DFT results

| Crystal | Symmetry | System | Theory | Result |
|---|---|---|---|---|
| 3R-AlCuO2 | - | Co-on-Cu substitution, 1-in-16 replacement | HSE | lattice constant a 2.855 Å; lattice constant c 16.95 Å; mean distance from the doped site to its 2 nearest neighbours 1.866 Å; change in volume per atom 0.137 % |
| Al2PtCo2IrTi2 | P-4m2, No. 115 | Fe-on-Co substitution (site 2 of 2), 25% Fe substitution | r²SCAN | lattice constant a 4.263 Å; lattice constant c 6.014 Å; mean distance from the doped site to its 8 nearest neighbours 2.609 Å; change in volume per atom -0.344 % |